DFT results

MoNbS$_{8}$W$_{2}$ (P3m1, No. 156) by PBE+D3(BJ) (remark: doubtful) → DOS near E$_{F}$ (about ±0.4 eV) 0.187 states/eV per atom
Mo3 Re1 S6 Se2 (P3m1, trigonal) by GFN1-xTB (tight binding) (remark: doubtful: it relaxed to a cell whose proportions differ from the given one's by over 8%) → DOS near E$_{F}$ (about ±0.4 eV) 0.247 states/eV per atom
ZrVSi4 (P2) by DFT (PBEsol) → DOS near E$_{F}$ (about ±0.4 eV) 0.352 states/eV per atom
CdSnTe2 (Cmmm) by DFT-LDA (remark: doubtful) → DOS near E$_{F}$ (about ±0.4 eV) 0.213 states/eV per atom
S$_{6}$Se$_{2}$Sn$_{3}$V (P2/m, No. 10), -1.6% (001) biaxial strain by DFT-LDA → DOS near E$_{F}$ (about ±0.4 eV) 0.342 states/eV per atom, spin polarization P close to the Fermi level 40.60 %, highest spin moment of any atom 0.825 μ_B
C$_{3}$N$_{4}$Ti$_{7}$ (I4mm, No. 107), at p = 4.5 GPa by optB88-vdW → DOS near E$_{F}$ (about ±0.4 eV) 0.317 states/eV per atom
GeS2 (Pa-3) by PBE+D3(BJ) → DOS near E$_{F}$ (about ±0.4 eV) 0.402 states/eV per atom, energy per atom referenced to the I-42d structure 308.4 meV atom⁻¹
Ta2NbPS10 (Pmm2), at 0.5 GPa by DFT (PBEsol) (remark: doubtful: the cell's symmetry or starting geometry may have kept it from a lower structure) → DOS near E$_{F}$ (about ±0.4 eV) 0.423 states/eV per atom
Co$_{6}$MgSi$_{6}$ (P6/mmm, No. 191) by DFT (PBE) → DOS near E$_{F}$ (about ±0.4 eV) 0.463 states/eV per atom
orthorhombic Ge$_{2}$Mo, uniaxial strain ∥ [100]: +2.4% by DFT (PBE) → DOS near E$_{F}$ (about ±0.4 eV) 0.161 states/eV per atom
Co$_{6}$LiP$_{4}$ (P-6m2, No. 187) by r2SCAN meta-GGA → DOS near E$_{F}$ (about ±0.4 eV) 0.545 states/eV per atom
Fe$_{3}$Sn (Fm-3m, No. 225), collinear AFM, moments changing sign from one (110) plane to the next by DFT (PBEsol) → DOS near E$_{F}$ (about ±0.4 eV) 1.222 states/eV per atom, highest spin moment of any atom 2.435 μ_B, energy relative to the ferromagnetically initialized state 140.3 meV per Fe atom [experiment: Fe3Sn (D0_19, P63/mmc): ordered moment = 2.27 μB (for Fe, 77 K)]
Hf$_{2}$NbSe$_{8}$Ti (Cmm2, No. 35) by DFT-LDA → DOS near E$_{F}$ (about ±0.4 eV) 0.473 states/eV per atom
one-dimensional long-period superstructure PdCu3 (P4/mmm) by DFT (PBE) → DOS near E$_{F}$ (about ±0.4 eV) 0.280 states/eV per atom
PtCo4Al7 (Pmmm) by DFT (PBE) → DOS near E$_{F}$ (about ±0.4 eV) 0.542 states/eV per atom
Co$_{3}$Li$_{4}$O$_{8}$Ru (R-3m, No. 166) by DFT (PBE) → DOS near E$_{F}$ (about ±0.4 eV) 0.282 states/eV per atom, spin polarization P close to the Fermi level -59.58 %, highest spin moment of any atom 0.794 μ_B
Ge7SiC8 (P3m1), +0.8% biaxial strain in the (0001) plane by DFT-LDA → DOS near E$_{F}$ (about ±0.4 eV) 0.172 states/eV per atom
CrWMoO9 (P2/m) by revTPSS → DOS near E$_{F}$ (about ±0.4 eV) 0.237 states/eV per atom
C$_{7}$Mo$_{6}$W (P-6m2, No. 187), +0.8% (11-20) biaxial strain by r2SCAN meta-GGA → DOS near E$_{F}$ (about ±0.4 eV) 0.200 states/eV per atom, energy difference ΔE with respect to the unstrained lattice 3.262 meV atom⁻¹, average of the two in-plane principal stresses (tension taken as positive) 6.448 GPa
AlLa$_{3}$O$_{9}$Ti$_{2}$ (P4/mmm, No. 123), -1% (100) biaxial strain by r2SCAN meta-GGA → DOS near E$_{F}$ (about ±0.4 eV) 0.308 states/eV per atom, energy difference ΔE with respect to the unstrained lattice 3.088 meV atom⁻¹, average of the two in-plane principal stresses (tension taken as positive) -4.204 GPa
Si3C2Ge (Cm) by r2SCAN meta-GGA → DOS near E$_{F}$ (about ±0.4 eV) 0.117 states/eV per atom
Hf4AuAgAl6 (C2/m), +1% biaxial strain in the (001) plane by DFT (PBEsol) (remark: doubtful: the average over energy may be far from the value at the Fermi level itself, and can even change the other way) → DOS near E$_{F}$ (about ±0.4 eV) 0.657 states/eV per atom
ordered Hf$_{0.625}$Zr$_{0.375}$N (Cm, No. 8), uniaxial strain ∥ [010]: -1% by DFT (PBEsol) → DOS near E$_{F}$ (about ±0.4 eV) 0.302 states/eV per atom, axial stress under uniaxial loading (tensile positive) -3.768 GPa
ordered ZrSe$_{0.5}$Te$_{1.5}$ (P3m1, No. 156), uniaxial strain ∥ [1-100]: +1.2% by rVV10 → DOS near E$_{F}$ (about ±0.4 eV) 0.417 states/eV per atom, energy difference ΔE with respect to the unstrained lattice 0.994 meV atom⁻¹, axial stress under uniaxial loading (tensile positive) 0.829 GPa
TiNb3Ru6Al2 (P-3m1) by DFT (PBEsol) (remark: doubtful) → DOS near E$_{F}$ (about ±0.4 eV) 0.305 states/eV per atom
NbWMo2Te8 (P-6m2) by rVV10 → DOS near E$_{F}$ (about ±0.4 eV) 0.286 states/eV per atom
O$_{4}$RuTi (P2$_{1}$/c, No. 14), at p = 2.5 GPa by rSCAN → DOS near E$_{F}$ (about ±0.4 eV) 0.637 states/eV per atom, highest spin moment of any atom 0.000 μ_B
Pt4Se5Te3 (P3m1) by r2SCAN meta-GGA → DOS near E$_{F}$ (about ±0.4 eV) 0.290 states/eV per atom
MnCoP (Pnma) by DFT (PBEsol) → DOS near E$_{F}$ (about ±0.4 eV) 0.541 states/eV per atom, spin polarization P close to the Fermi level -15.53 %, highest spin moment of any atom 2.578 μ_B
Si$_{8}$Ta$_{7}$Zr (Amm2, No. 38) by DFT (PBE) → DOS near E$_{F}$ (about ±0.4 eV) 0.395 states/eV per atom
CCrNTi (Pmmm, No. 47), -1.2% (001) biaxial strain by DFT (PBE) → DOS near E$_{F}$ (about ±0.4 eV) 0.197 states/eV per atom, highest spin moment of any atom 2.257 μ_B, energy difference ΔE with respect to the unstrained lattice 5.543 meV atom⁻¹, average of the two in-plane principal stresses (tension taken as positive) -7.857 GPa
I, sheet by PBE+D3 → DOS near E$_{F}$ (about ±0.4 eV) 0.539 states/eV per atom